Relaxed structures from a DFT study of Ti on Zr's site at the prismatic ⟨a⟩ edge dislocation in Zr (P63/mmc)

They can include metastable forms and reference structures, such as a clean host or a free molecule. Learned potentials proposed many of the starting structures, and made any amorphous part.

The defect in the dipole's cell (TiZr647), relaxed in PBEsol with the first 422 atoms held:
648
Lattice="42.8226 0 0 1.4974 33.2304 0 0 0 10.2462" pbc="T T T"
Zr 22.397 1.718 0.001
Zr 19.105 1.843 0.001
Zr 42.098 1.768 0.001
Zr 2.595 1.905 0.001
Zr 5.899 1.98 0.001
Zr 9.207 1.999 0
Zr 12.515 1.992 0
Zr 15.815 1.95 0.001
Zr 27.325 4.314 0.002
Zr 37.131 4.336 0.002
Zr 24.057 4.397 0.002
Zr 40.414 4.427 0.001
Zr 20.778 4.509 0.001
Zr 0.894 4.551 0.001
Zr 17.471 4.646 0.001
Zr 4.231 4.682 0.001
Zr 7.544 4.727 0
Zr 10.853 4.735 0
Zr 14.162 4.714 0.001
Zr 28.981 7.032 0.002
Zr 32.212 7.011 0.002
Zr 35.45 7.041 0.002
Zr 25.745 7.098 0.002
Zr 38.702 7.116 0.001
Zr 22.488 7.199 0.002
Zr 41.988 7.227 0.001
Zr 19.185 7.325 0.002
Zr 2.51 7.369 0
Zr 5.886 7.537 -0.001
Zr 15.815 7.493 0.002
Zr 9.193 7.571 0
Zr 12.492 7.559 0
Zr 27.467 9.833 0.002
Zr 30.615 9.784 0.002
Zr 33.768 9.786 0.002
Zr 36.917 9.84 0.002
Zr 24.33 9.92 0.002
Zr 40.05 9.937 0.001
Zr 21.213 10.041 0.002
Zr 43.151 10.082 0
Zr 18.153 10.219 0.001
Zr 3.355 10.304 0
Zr 6.324 10.525 0
Zr 15.158 10.459 0
Zr 9.267 10.57 -0.001
Zr 12.204 10.558 0.001
Zr 29.077 12.608 0.002
Zr 32.178 12.577 0.002
Zr 35.278 12.61 0.002
Zr 25.98 12.685 0.002
Zr 38.373 12.695 0.002
Zr 22.896 12.801 0.002
Zr 41.447 12.831 0.001
Zr 1.659 13.036 0
Zr 19.847 12.976 0.001
Zr 4.687 13.236 0
Zr 16.818 13.181 0.001
Zr 7.727 13.33 0
Zr 10.751 13.344 0
Zr 13.777 13.309 0.001
Zr 24.507 15.57 0.001
Zr 21.46 15.733 0.001
Zr 42.86 15.772 0.001
Zr 18.414 15.911 0.001
Zr 3.085 15.954 0
Zr 15.351 16.044 0
Zr 6.154 16.076 0
Zr 9.221 16.135 0
Zr 12.281 16.124 0
Zr 23.054 18.491 0.001
Zr 1.485 18.677 0.001
Zr 19.999 18.65 0.001
Zr 4.565 18.797 0
Zr 16.923 18.771 0
Zr 7.654 18.88 0
Zr 10.747 18.906 0
Zr 13.839 18.861 0
Zr 21.606 21.376 0
Zr 2.952 21.513 0.001
Zr 18.519 21.497 0
Zr 6.061 21.604 0
Zr 12.302 21.647 0
Zr 15.416 21.59 0
Zr 9.18 21.653 0
Zr 20.145 24.205 0
Zr 4.434 24.31 0.001
Zr 17.028 24.303 0
Zr 7.579 24.374 0
Zr 10.735 24.395 0
Zr 13.888 24.37 0
Zr 18.805 26.991 0
Zr 5.873 27.066 0.001
Zr 9.109 27.109 0
Zr 12.341 27.111 0
Zr 15.57 27.069 0
Zr 20.538 29.638 0
Zr 4.163 29.723 0.001
Zr 17.263 29.738 0
Zr 7.441 29.791 0
Zr 10.717 29.817 0
Zr 13.992 29.8 0
Zr 22.217 32.285 0.001
Zr 2.478 32.367 0.001
Zr 18.929 32.405 0.001
Zr 5.774 32.464 0.001
Zr 9.064 32.509 0
Zr 12.359 32.514 0
Zr 15.648 32.483 0.001
Zr 20.722 0.927 2.562
Zr 0.959 1.019 2.562
Zr 17.437 1.04 2.562
Zr 4.252 1.104 2.562
Zr 7.548 1.144 2.562
Zr 10.858 1.146 2.562
Zr 14.158 1.115 2.562
Zr 25.674 3.481 2.563
Zr 38.778 3.525 2.563
Zr 22.4 3.577 2.563
Zr 42.074 3.641 2.563
Zr 19.111 3.702 2.562
Zr 2.565 3.772 2.562
Zr 5.868 3.815 2.562
Zr 9.192 3.811 2.562
Zr 12.52 3.81 2.562
Zr 15.829 3.793 2.562
Zr 30.59 6.118 2.563
Zr 33.822 6.127 2.563
Zr 24.126 6.227 2.563
Zr 27.36 6.154 2.563
Zr 37.06 6.177 2.563
Zr 20.871 6.325 2.563
Zr 40.314 6.259 2.563
Zr 0.78 6.364 2.562
Zr 4.149 6.444 2.561
Zr 7.514 6.436 2.561
Zr 10.855 6.436 2.562
Zr 14.204 6.439 2.563
Zr 17.565 6.43 2.563
Zr 32.183 8.837 2.564
Zr 25.886 8.916 2.563
Zr 29.029 8.854 2.564
Zr 35.339 8.866 2.564
Zr 38.481 8.937 2.563
Zr 22.765 9.011 2.563
Zr 41.598 9.038 2.562
Zr 19.672 9.122 2.563
Zr 1.852 9.156 2.561
Zr 7.788 9.242 2.561
Zr 10.742 9.245 2.56
Zr 13.693 9.245 2.559
Zr 4.849 9.253 2.56
Zr 16.643 9.253 2.563
Zr 27.494 11.63 2.563
Zr 30.61 11.58 2.564
Zr 33.733 11.583 2.563
Zr 36.851 11.641 2.563
Zr 24.39 11.719 2.563
Zr 39.957 11.738 2.563
Zr 21.299 11.835 2.563
Zr 43.042 11.869 2.562
Zr 3.256 12.031 2.561
Zr 18.245 11.991 2.562
Zr 6.252 12.135 2.561
Zr 9.245 12.12 2.561
Zr 12.247 12.128 2.562
Zr 15.234 12.129 2.562
Zr 25.983 14.445 2.563
Zr 22.905 14.56 2.562
Zr 41.419 14.58 2.563
Zr 19.847 14.716 2.562
Zr 1.649 14.751 2.562
Zr 4.686 14.91 2.562
Zr 16.806 14.877 2.562
Zr 7.721 14.977 2.562
Zr 10.741 14.984 2.562
Zr 13.764 14.97 2.562
Zr 21.44 17.472 2.562
Zr 18.396 17.64 2.562
Zr 3.083 17.668 2.562
Zr 6.146 17.778 2.561
Zr 9.209 17.829 2.561
Zr 12.265 17.821 2.561
Zr 15.333 17.754 2.562
Zr 20.008 20.408 2.561
Zr 16.929 20.532 2.562
Zr 4.534 20.555 2.562
Zr 7.631 20.631 2.562
Zr 13.832 20.615 2.561
Zr 10.731 20.654 2.562
Zr 18.584 23.295 2.561
Zr 6 23.404 2.562
Zr 12.303 23.443 2.561
Zr 15.45 23.387 2.561
Zr 9.15 23.45 2.561
Zr 20.449 26.014 2.561
Zr 4.234 26.131 2.562
Zr 17.187 26.119 2.561
Zr 7.483 26.199 2.562
Zr 10.718 26.221 2.562
Zr 13.95 26.192 2.561
Zr 18.88 28.819 2.561
Zr 5.808 28.908 2.562
Zr 15.611 28.906 2.561
Zr 9.079 28.956 2.562
Zr 12.346 28.957 2.561
Zr 20.542 31.496 2.562
Zr 4.143 31.59 2.562
Zr 17.265 31.596 2.562
Zr 7.425 31.656 2.562
Zr 10.708 31.683 2.562
Zr 13.991 31.662 2.562
Zr 22.397 1.718 5.124
Zr 19.105 1.843 5.124
Zr 42.098 1.768 5.124
Zr 2.595 1.905 5.124
Zr 5.899 1.98 5.124
Zr 9.207 1.999 5.123
Zr 12.515 1.992 5.123
Zr 15.815 1.95 5.124
Zr 27.325 4.314 5.125
Zr 37.131 4.336 5.125
Zr 24.057 4.397 5.125
Zr 40.414 4.427 5.124
Zr 20.778 4.509 5.124
Zr 0.894 4.551 5.124
Zr 17.471 4.646 5.124
Zr 4.231 4.682 5.124
Zr 7.544 4.728 5.123
Zr 10.853 4.735 5.123
Zr 14.162 4.714 5.124
Zr 28.981 7.032 5.125
Zr 32.212 7.011 5.125
Zr 35.45 7.041 5.125
Zr 25.745 7.098 5.125
Zr 38.702 7.116 5.125
Zr 22.489 7.199 5.125
Zr 41.988 7.227 5.124
Zr 19.185 7.325 5.125
Zr 2.51 7.369 5.123
Zr 5.886 7.537 5.122
Zr 15.815 7.493 5.125
Zr 9.193 7.571 5.123
Zr 12.492 7.559 5.123
Zr 27.467 9.833 5.125
Zr 30.615 9.784 5.125
Zr 33.768 9.786 5.125
Zr 36.917 9.84 5.125
Zr 24.33 9.92 5.125
Zr 40.05 9.937 5.124
Zr 21.213 10.041 5.125
Zr 43.151 10.082 5.123
Zr 18.153 10.219 5.124
Zr 3.355 10.304 5.123
Zr 6.324 10.525 5.123
Zr 15.158 10.459 5.123
Zr 9.267 10.57 5.123
Zr 12.204 10.558 5.124
Zr 29.077 12.608 5.125
Zr 32.178 12.577 5.125
Zr 35.278 12.609 5.125
Zr 25.98 12.685 5.125
Zr 38.373 12.694 5.125
Zr 22.896 12.801 5.125
Zr 41.447 12.831 5.124
Zr 1.659 13.036 5.123
Zr 19.847 12.975 5.125
Zr 4.687 13.236 5.123
Zr 16.818 13.181 5.124
Zr 7.727 13.33 5.123
Zr 10.75 13.344 5.123
Zr 13.776 13.309 5.124
Zr 24.507 15.57 5.124
Zr 21.46 15.733 5.124
Zr 42.86 15.772 5.124
Zr 18.414 15.911 5.124
Zr 3.085 15.954 5.123
Zr 15.351 16.044 5.124
Zr 6.154 16.076 5.123
Zr 9.221 16.135 5.123
Zr 12.281 16.124 5.123
Zr 23.054 18.491 5.124
Zr 1.485 18.677 5.124
Zr 19.999 18.65 5.124
Zr 4.565 18.797 5.123
Zr 16.923 18.771 5.124
Zr 7.654 18.88 5.123
Zr 10.747 18.906 5.123
Zr 13.839 18.861 5.123
Zr 21.606 21.376 5.123
Zr 2.952 21.513 5.124
Zr 18.519 21.497 5.123
Zr 6.061 21.604 5.123
Zr 12.302 21.647 5.123
Zr 15.416 21.59 5.123
Zr 9.18 21.653 5.123
Zr 20.145 24.205 5.123
Zr 4.434 24.31 5.124
Zr 17.028 24.303 5.123
Zr 7.579 24.374 5.123
Zr 10.735 24.395 5.123
Zr 13.888 24.37 5.123
Zr 18.805 26.991 5.123
Zr 5.873 27.066 5.124
Zr 9.109 27.109 5.123
Zr 12.341 27.111 5.123
Zr 15.57 27.069 5.123
Zr 20.538 29.638 5.123
Zr 4.163 29.723 5.124
Zr 17.263 29.738 5.123
Zr 7.441 29.791 5.123
Zr 10.717 29.817 5.123
Zr 13.992 29.8 5.123
Zr 22.217 32.285 5.124
Zr 2.478 32.367 5.124
Zr 18.929 32.405 5.124
Zr 5.774 32.464 5.124
Zr 9.064 32.509 5.124
Zr 12.359 32.514 5.123
Zr 15.648 32.483 5.124
Zr 20.722 0.927 7.685
Zr 0.959 1.019 7.685
Zr 17.437 1.04 7.685
Zr 4.252 1.104 7.685
Zr 7.547 1.144 7.685
Zr 10.857 1.146 7.685
Zr 14.158 1.115 7.685
Zr 25.674 3.481 7.686
Zr 38.778 3.526 7.686
Zr 22.4 3.577 7.686
Zr 42.074 3.641 7.686
Zr 19.111 3.702 7.685
Zr 2.565 3.772 7.686
Zr 5.868 3.815 7.685
Zr 9.192 3.811 7.685
Zr 12.52 3.81 7.685
Zr 15.829 3.793 7.685
Zr 30.59 6.118 7.686
Zr 33.822 6.127 7.686
Zr 24.126 6.227 7.686
Zr 27.36 6.154 7.686
Zr 37.06 6.177 7.686
Zr 20.871 6.325 7.686
Zr 40.314 6.259 7.686
Zr 0.78 6.364 7.685
Zr 4.149 6.444 7.684
Zr 7.513 6.436 7.684
Zr 10.855 6.436 7.685
Zr 14.203 6.439 7.686
Zr 17.565 6.43 7.686
Zr 32.183 8.837 7.687
Zr 25.886 8.916 7.686
Zr 29.029 8.854 7.687
Zr 35.339 8.866 7.687
Zr 38.481 8.937 7.686
Zr 22.765 9.011 7.686
Zr 41.598 9.038 7.685
Zr 19.672 9.122 7.686
Zr 1.852 9.156 7.684
Zr 7.788 9.242 7.684
Zr 10.742 9.245 7.683
Zr 13.693 9.245 7.682
Zr 4.849 9.253 7.683
Zr 16.643 9.253 7.686
Zr 27.495 11.63 7.686
Zr 30.61 11.58 7.687
Zr 33.733 11.583 7.687
Zr 36.851 11.641 7.686
Zr 24.39 11.719 7.686
Zr 39.957 11.738 7.686
Zr 21.299 11.835 7.686
Zr 43.042 11.869 7.685
Zr 3.256 12.031 7.684
Zr 18.245 11.991 7.685
Zr 6.252 12.135 7.684
Zr 9.245 12.12 7.684
Zr 12.247 12.129 7.685
Zr 15.234 12.129 7.685
Zr 25.983 14.445 7.686
Zr 22.905 14.56 7.686
Zr 41.419 14.58 7.686
Zr 19.847 14.716 7.685
Zr 1.649 14.751 7.685
Zr 4.686 14.91 7.685
Zr 16.806 14.877 7.685
Zr 7.721 14.977 7.685
Zr 10.741 14.984 7.685
Zr 13.764 14.969 7.685
Zr 21.44 17.472 7.685
Zr 18.396 17.64 7.685
Zr 3.083 17.668 7.685
Zr 6.146 17.778 7.684
Zr 9.209 17.829 7.684
Zr 12.265 17.821 7.684
Zr 15.333 17.754 7.685
Zr 20.008 20.408 7.684
Zr 16.929 20.532 7.684
Zr 4.534 20.555 7.685
Zr 7.631 20.631 7.685
Zr 13.832 20.615 7.684
Zr 10.731 20.654 7.685
Zr 18.584 23.295 7.684
Zr 6 23.404 7.685
Zr 12.303 23.443 7.684
Zr 15.45 23.387 7.684
Zr 9.15 23.45 7.684
Zr 20.449 26.014 7.684
Zr 4.234 26.131 7.685
Zr 17.187 26.119 7.684
Zr 7.483 26.199 7.685
Zr 10.719 26.221 7.684
Zr 13.95 26.192 7.684
Zr 18.88 28.819 7.685
Zr 5.808 28.908 7.685
Zr 15.611 28.906 7.684
Zr 9.079 28.956 7.684
Zr 12.346 28.957 7.685
Zr 20.542 31.496 7.685
Zr 4.143 31.59 7.685
Zr 17.265 31.596 7.685
Zr 7.425 31.656 7.685
Zr 10.708 31.683 7.685
Zr 13.991 31.662 7.685
Zr 25.674 1.621 0.001
Zr 28.946 1.566 0.001
Zr 32.231 1.555 0.001
Zr 35.516 1.587 0.002
Zr 38.796 1.656 0.002
Zr 30.589 4.273 0.002
Zr 33.858 4.282 0.002
Zr 30.64 15.41 0.002
Zr 33.693 15.408 0.002
Zr 27.572 15.465 0.001
Zr 36.755 15.472 0.002
Zr 39.818 15.588 0.001
Zr 26.094 18.336 0
Zr 29.136 18.257 0.001
Zr 32.16 18.26 0.001
Zr 35.17 18.267 0.001
Zr 38.213 18.34 0.001
Zr 41.25 18.512 0.001
Zr 33.651 21.145 0.021
Zr 24.655 21.22 0.001
Zr 39.637 21.228 0.003
Zr 42.683 21.392 0.002
Zr 26.255 23.971 -0.001
Zr 29.198 23.987 0.003
Zr 32.149 24.004 0.017
Zr 35.093 24.022 0.045
Zr 23.233 24.094 0
Zr 41.039 24.104 0.002
Zr 1.31 24.214 0.001
Zr 25.394 26.79 0.001
Zr 28.771 26.79 0.002
Zr 32.126 26.796 0.022
Zr 35.405 26.805 0.015
Zr 38.778 26.782 0.007
Zr 22.069 26.892 0
Zr 42.155 26.886 0.001
Zr 2.621 26.989 0.001
Zr 27.121 29.426 0.003
Zr 30.438 29.418 0.004
Zr 37.065 29.418 0.005
Zr 23.832 29.509 0.001
Zr 40.366 29.466 0.004
Zr 43.689 29.612 0.001
Zr 28.788 32.105 0.001
Zr 32.085 32.094 0.001
Zr 35.394 32.101 0
Zr 38.684 32.136 0.001
Zr 25.504 32.174 0.002
Zr 41.979 32.227 0.002
Zr 27.295 0.735 2.562
Zr 30.583 0.718 2.563
Zr 33.875 0.728 2.563
Zr 24.012 0.809 2.562
Zr 37.162 0.775 2.563
Zr 40.462 0.882 2.563
Zr 28.944 3.426 2.563
Zr 32.221 3.418 2.563
Zr 35.498 3.449 2.563
Zr 32.16 14.325 2.564
Zr 29.069 14.362 2.563
Zr 35.252 14.363 2.564
Zr 38.34 14.454 2.564
Zr 30.625 17.108 2.562
Zr 33.681 17.101 2.563
Zr 27.555 17.173 2.562
Zr 36.747 17.177 2.563
Zr 24.488 17.296 2.562
Zr 39.817 17.303 2.563
Zr 42.862 17.494 2.562
Zr 29.126 19.912 2.562
Zr 32.147 19.9 2.562
Zr 35.169 19.915 2.562
Zr 26.082 20.023 2.562
Zr 38.211 20.017 2.563
Zr 23.053 20.227 2.561
Zr 41.237 20.235 2.563
Zr 1.455 20.431 2.563
Zr 30.678 22.65 2.561
Zr 27.728 22.735 2.563
Zr 36.566 22.692 2.563
Zr 33.612 22.776 2.563
Zr 24.747 22.985 2.561
Zr 39.534 22.973 2.563
Zr 21.697 23.169 2.561
Zr 42.571 23.184 2.563
Zr 2.861 23.315 2.563
Zr 30.519 25.645 2.562
Zr 27.157 25.712 2.561
Ti 33.761 25.698 2.562
Zr 36.974 25.67 2.563
Zr 23.768 25.889 2.561
Zr 40.435 25.895 2.564
Zr 43.774 26.028 2.563
Zr 28.804 28.501 2.562
Zr 32.125 28.47 2.562
Zr 35.365 28.483 2.563
Zr 38.689 28.548 2.563
Zr 25.48 28.566 2.562
Zr 22.163 28.705 2.562
Zr 42.048 28.705 2.562
Zr 2.527 28.824 2.562
Zr 30.441 31.227 2.562
Zr 33.737 31.232 2.563
Zr 37.031 31.25 2.563
Zr 27.135 31.265 2.562
Zr 40.338 31.338 2.562
Zr 23.838 31.368 2.562
Zr 43.668 31.485 2.562
Zr 25.673 1.621 5.124
Zr 28.946 1.566 5.124
Zr 32.231 1.555 5.125
Zr 35.515 1.587 5.125
Zr 38.796 1.656 5.124
Zr 30.589 4.273 5.125
Zr 33.858 4.282 5.125
Zr 30.64 15.41 5.125
Zr 33.693 15.408 5.125
Zr 27.572 15.465 5.125
Zr 36.755 15.471 5.125
Zr 39.818 15.588 5.125
Zr 26.094 18.336 5.125
Zr 29.136 18.257 5.123
Zr 32.16 18.259 5.123
Zr 35.17 18.267 5.124
Zr 38.213 18.341 5.124
Zr 41.25 18.512 5.125
Zr 27.661 21.094 5.127
Zr 30.649 21.108 5.128
Zr 33.651 21.144 5.104
Zr 36.637 21.096 5.131
Zr 24.655 21.22 5.122
Zr 39.636 21.229 5.124
Zr 42.683 21.392 5.125
Zr 26.254 23.971 5.124
Zr 29.198 23.987 5.124
Zr 32.149 24.004 5.115
Zr 35.093 24.023 5.08
Zr 38.028 23.975 5.132
Zr 23.233 24.094 5.123
Zr 41.039 24.104 5.126
Zr 1.31 24.214 5.125
Zr 25.395 26.79 5.122
Zr 28.773 26.79 5.12
Zr 32.128 26.795 5.101
Zr 35.407 26.804 5.112
Zr 38.779 26.782 5.12
Zr 22.069 26.892 5.123
Zr 42.156 26.886 5.125
Zr 2.622 26.989 5.124
Zr 27.122 29.426 5.122
Zr 30.438 29.418 5.121
Zr 33.753 29.437 5.129
Zr 37.064 29.418 5.121
Zr 23.832 29.509 5.123
Zr 40.366 29.467 5.121
Zr 43.689 29.612 5.124
Zr 28.788 32.104 5.124
Zr 32.085 32.094 5.124
Zr 35.395 32.101 5.126
Zr 38.684 32.136 5.124
Zr 25.505 32.174 5.123
Zr 41.979 32.227 5.123
Zr 27.292 0.737 7.686
Zr 30.58 0.719 7.686
Zr 33.878 0.731 7.686
Zr 24.01 0.81 7.685
Zr 37.165 0.778 7.686
Zr 40.463 0.883 7.686
Zr 28.943 3.427 7.686
Zr 32.22 3.418 7.686
Zr 35.498 3.45 7.686
Zr 32.159 14.325 7.687
Zr 29.069 14.363 7.686
Zr 35.254 14.363 7.687
Zr 38.34 14.455 7.687
Zr 30.624 17.106 7.686
Zr 33.681 17.103 7.686
Zr 27.556 17.174 7.686
Zr 36.748 17.178 7.686
Zr 24.488 17.297 7.685
Zr 39.816 17.306 7.686
Zr 42.861 17.494 7.686
Zr 29.127 19.913 7.685
Zr 32.155 19.898 7.685
Zr 35.161 19.921 7.686
Zr 26.082 20.026 7.685
Zr 38.21 20.022 7.686
Zr 23.054 20.227 7.684
Zr 41.236 20.236 7.686
Zr 1.454 20.43 7.686
Zr 27.736 22.748 7.686
Zr 30.689 22.674 7.685
Zr 33.62 22.667 7.685
Zr 36.55 22.732 7.686
Zr 24.747 22.982 7.684
Zr 39.533 22.971 7.687
Zr 21.696 23.169 7.684
Zr 42.572 23.184 7.686
Zr 2.862 23.315 7.686
Zr 27.145 25.722 7.684
Zr 30.464 25.673 7.685
Zr 33.747 25.665 7.686
Zr 37.044 25.713 7.687
Zr 23.767 25.888 7.684
Zr 40.431 25.897 7.686
Zr 43.775 26.028 7.686
Zr 28.787 28.512 7.685
Zr 32.094 28.482 7.685
Zr 35.394 28.504 7.687
Zr 25.474 28.57 7.685
Zr 38.704 28.559 7.686
Zr 22.162 28.705 7.685
Zr 42.049 28.707 7.686
Zr 2.527 28.824 7.685
Zr 30.434 31.23 7.686
Zr 33.734 31.24 7.686
Zr 27.127 31.269 7.685
Zr 37.038 31.254 7.686
Zr 40.345 31.342 7.686
Zr 23.835 31.37 7.685
Zr 43.669 31.486 7.686
Zr 27.662 21.094 10.245
Zr 30.649 21.107 10.241
Zr 36.638 21.095 10.241
Zr 38.029 23.975 10.244
Zr 33.752 29.437 10.243
